Simulation summary

Q: What does DFT-PBEsol give for one Fe adatom at the triangular-microfaceted B step of the Pd(111) surface (remark: the adatom is metastable, as it's lower once it enters or rearranges the surface)?
A: The nearest-neighbor Pd distance at the step foot is 2.39 Å, the net Bader charge at the bottom of the step is 0.64 e and the magnitude of the Hirshfeld-partitioned spin moment at the step foot is 3.51 μB.